compound	case	functional	remark	direct multiphonon capture cross-section at 450 K (hole capture at charge 0) [cm²]	direct multiphonon capture coefficient at 300 K (hole capture at charge 0) [cm³/s]	activation energy of the capture cross-section near 300 K (hole capture at charge 0) [eV]
beta-Si₃N₄	Si_N-Mg_Si, 3-fold Si-coordinated N site, mean distance 1.73 Å, total magnetic moment 0 μB for q = +1 and 1 μB for q = 0	HSE06 + one-dimensional multiphonon theory	other routes probably dominate; such values missed their lab check badly, and real capture can be far faster	6.6e-24	1.6e-17	0.08